1. reaction Ru(acac)2(CO)2* → Ru(acac)(CO)2* + acac* on Ru(0001) precovered with 5.7 NH per nm², 1.59 nm² cell, acac: acetylacetonate: r2SCAN+rVV10//rev-vdW-DF2 (remark: the same calculation in rev-vdW-DF2 missed its lab check on clean surfaces' barriers; any barrier to entering the layer is left out; DFT didn't follow the whole path) transition-state energy referenced to the vapour-phase reactant -2.00 eV